Simulation summary

Task: estimate the RPBE on rescaled r²SCAN geometries result for the W_Ru + H_i defect complex in ruthenium (Ru) in P63/mmc (periodic simulation cell of 96 sites) (remark: not checked against measurements; only an order of magnitude, with no vibrational entropy).
Answer: log10 of the equilibrium association constant K = [XY]/([X][Y]) in dilute solution at 100 °C (pair and free-solute concentrations per host atom) 1.5 and log10 of the equilibrium association constant K = [XY]/([X][Y]) in dilute solution at 400 °C (pair and free-solute concentrations per host atom) 1.4

Task: estimate the r2SCAN result for the Cl-N pair (Cl on Mo's site and interstitial N) in Mo in Im-3m (108-site supercell) (remark: not checked against measurements; the interaction reaches far, so further shells and periodic images may matter; only an order of magnitude, with no vibrational entropy).
Answer: log10 of the equilibrium association constant K = [XY]/([X][Y]) in dilute solution at 100 °C (pair and free-solute concentrations per host atom) 17.2 and log10 of the equilibrium association constant K = [XY]/([X][Y]) in dilute solution at 400 °C (pair and free-solute concentrations per host atom) 9.3

Task: estimate the r2SCAN result for the Mn-H pair (Mn on Co's site and interstitial H) in Co in Fm-3m (108-site supercell) (remark: not checked against measurements; r2SCAN overstates cobalt's moment; only an order of magnitude, with no vibrational entropy).
Answer: log10 of the equilibrium association constant K = [XY]/([X][Y]) in dilute solution at 100 °C (pair and free-solute concentrations per host atom) 2.2 and log10 of the equilibrium association constant K = [XY]/([X][Y]) in dilute solution at 400 °C (pair and free-solute concentrations per host atom) 1.8